Computed values

Cs$_4$HCl$_2$Br [P2/m], neutral vacant Cs site (VCs) (next to 2 Br, 3 Cl and 1 H), 32-atom supercell, referenced to the pure elements; r²SCAN; defect formation energy 3.58 eV
NbW2Mo2S10, neutral S vacancy (next to 2 Mo and 1 W) in a sheet, 30-atom cell; PBEsol; height between the outermost atoms 3.243 Å; mean outward shift of the defect site's first shell of neighbours -0.005 Å; largest shift of a host atom 0.129 Å